Calculated properties

* W3Se2S4 (space group #156): r2SCAN (remark: signs depend on the cell's orientation) second-harmonic coefficient (d33) -4.13 pm/V, second-harmonic coefficient (d22) -3.12 pm/V, second-harmonic coefficient (d31) 2.80 pm/V
* MgCdS2 (space group #160): r2SCAN (remark: signs depend on the cell's orientation) second-harmonic coefficient (d33) -7.01 pm/V, second-harmonic coefficient (d22) 5.81 pm/V, second-harmonic coefficient (d31) 3.18 pm/V